Zr2PbC (space group P63/mmc); r²SCAN; surface energy γ of the lowest-energy face in its most stable termination: 0.86 J m-2; Φ (lowest-energy face, lowest-energy termination): 4.87 eV
YMnAl (space group Imma); r²SCAN; surface energy γ of the lowest-energy face in its most stable termination: 1.07 J m-2; Φ (lowest-energy face, lowest-energy termination): 3.17 eV